H3PO4-induced splitting of In(OH)2(H2O)-NHIn(OH)2(H2O) (InN model cluster) at its In–N bond under aqueous conditions (3 additional explicit waters, etchant concentration 1 mol/L, via initial coordination of the entering group to the metal) was studied in ωB97M-V/SMD//B3LYP-D4 (remark: this method missed its lab check; the metal has fewer neighbors than in many solids, so may react far more easily than its film; the metal may hold too few waters; ωB97M-V's barriers on metals are below measured ones; forms with a further bridge, which can be much lower, were left out), where its gas-phase electronic part of the Gibbs energy barrier at 25 °C equals 107.5 kJ/mol, its continuum solvation part of the Gibbs energy barrier at 25 °C equals -16.7 kJ/mol, its zero-point part of the Gibbs energy barrier at 25 °C equals -8.1 kJ/mol, its thermal enthalpy part of the Gibbs energy barrier at 25 °C equals -0.7 kJ/mol and its entropic (-TΔS) part of the Gibbs energy barrier at 25 °C equals 0.0 kJ/mol.

Within rev-vdW-DF2, MoF6 adsorbed on Mo(110)-(2×1)-O with 0.5 ML O in threefold hollows (coverage 0.89 × 10¹⁴ cm⁻², molecular state) (remark: not checked against measurements; partly dissociated, with a bond stretched by over 18%; at best metastable, as a reacted form is lower in r2SCAN+rVV10; a bond of the surface opens) is found to have an adsorption energy (negative if bound) of -1.35 eV.

barium-doped o-HfO2 (Pbcn), dopant content 3.12% of cation sites, compensating oxygen-vacancy content 1.56% of oxygen sites (lattice-matched to the polar phase's (001) plane under -2% biaxial strain, own minimum-energy orientation, cation disorder from a single Hf31BaO63 SQS) was studied in r2SCAN (remark: not checked against measurements), where its calculated band gap (counting any defect levels) equals 4.54 eV.

Within ωB97M-V//r2SCAN+rVV10, CNMe adsorbed on hydroxylated α-Al2O3(0001), with 15.3 bridging OH per nm² (coverage 0.73 × 10¹⁴ cm⁻², molecular state) (remark: not checked against measurements) is found to have an adsorption energy (negative if bound) of -0.41 eV.

The band of the bend of SiH bonded to three Si (4 modes per cell) at the reacting site before the step H* + H* → H2(g) (at two bonded surface atoms (Si-H and Si-H)) on Si(110) covered with adsorbed H (computational cell 1.3 nm² in area) was studied in r2SCAN+rVV10 (remark: not checked against measurements; this method's intensities are noisy on Si and Ge, and weak ones by twofold or more), where its infrared intensity (per cell, field normal to the surface) equals 2.4 km/mol.

Within HSE06 on r2SCAN geometries, SnO2:Ta (P42/mnm, 4.17% of the Sn sublattice, [Ta] = 1.1×10²¹ cm⁻³) (periodically repeated neutral dopants, lattice constants fixed at the undoped r2SCAN values, no SOC) (remark: not checked against measurements) is found to have a Fermi level above the conduction band edge (undoped host with as many electrons in rigid bands) of 1.317 eV and a density of states at the Fermi level (undoped host with as many electrons in rigid bands) of 1.7e+21 per eV per cm³.

Within optB88-vdW//rev-vdW-DF2, the surface reaction SiN(CH3)2* → N(CH3)2* + Si* on the Si-terminated NiSi2(111) surface (remark: not checked against measurements) is found to have a reaction energy (each species adsorbed separately) of -0.17 eV.

Within ωB97M-V//ωB97X-D3(BJ), the gas-phase dissociative electron attachment e⁻ + PH2(OEt) → PH(OEt) + H⁻ (remark: not checked against measurements) is found to have a thermochemical threshold energy at 0 K of 2.55 eV.